Computed values

Task: estimate the SOGGA11 result for Ge4SSe7 (P3m1).
Answer: DOS within ~0.4 eV of EF 0.328 states/eV per atom

Task: estimate the rigid-ion Morse (force field) result for CaGe₄O₉ (C2) (remark: without LO-TO splitting).
Answer: highest Γ-point phonon frequency 994 cm-1

Task: estimate the HSE06+D3(BJ) result for SbN₉ (R-3) (pressure: 2 GPa) (remark: without LO-TO splitting).
Answer: highest Γ-point phonon frequency 2294 cm-1

Task: estimate the PBEsol+DMFT result for Ba3Cu2AgO6 (C2/m).
Answer: largest persistent d-electron local moment in the paramagnet 0.043 μB, largest instantaneous d-electron local moment 0.528 μB and mass enhancement factor 1.032

Task: estimate the PET-OMat-S (machine-learned potential) result for strontium lead selenide (SrPbSe₂) (R-3m).
Answer: K0 43 GPa

Task: estimate the MACE-MPA-0 (machine-learned potential) result for lanthanum gadolinium aluminum telluride (La₂GdAl₃Te₆) (P1).
Answer: atomic volume 29.0 Å^3/atom

Q: What does GW (G0W0 from r2SCAN) give for orthorhombic BaSi2 (Pnma) (-0.8% biaxial strain in the (010) plane)?
A: The calculated band gap is 1.39 eV.
Experiment gives unstrained BaSi2 (orthorhombic, BaSi2 type, Pnma) a band gap of 1.3 eV (300 K, indirect; one of two listed values).

Task: estimate the r2SCAN result for scandium rhodium silicide (ScRh₂Si₂) (Fmmm).
Answer: unit-cell parameter a 5.609 Å, lattice parameter b 5.612 Å, lattice parameter c 9.775 Å, volumetric mass density 6.626 g/cm^3, average nearest-neighbor distance 2.486 Å and avg. distance from Rh to its 4 NNs 2.358 Å